{"compound": "a free-standing (001) film of 6 cation layers cut from monoclinic (P21/c) HfO2", "system": "with 2 × (O replaced by 2 F) on each face per 26 Å² cell", "method": "r2SCAN+rVV10", "remark": "the same calculation in HSE06 missed its lab check; the k-mesh can miss a band edge", "ionisation energy I from bulk E_v (mean of top and bottom faces) [eV]": 9.49}
{"compound": "AlN(0001) with 75% of the surface Al atoms bearing NH2 and 25% bearing NH3", "system": "reaction Ru(acac)2(CO)2 → Ru(acac)2(CO)* + CO (Ru(acac)2(CO)2 = bis(acetylacetonato)dicarbonylruthenium), 1.00 nm² cell", "method": "r2SCAN+rVV10", "remark": "this method missed its lab check on barriers; crowded by its periodic images; the polar slab has an unscreened field", "activation barrier relative to the adsorbed state [eV]": 2.11}